Computed values

r²SCAN+rVV10 predicts that Ni_Ti^× in orthorhombic TiNiSi in Pnma, orthorhombic (supercell of 24 atoms) has a density of states within about 0.4 eV of the Fermi level of 0.615 states/eV per atom.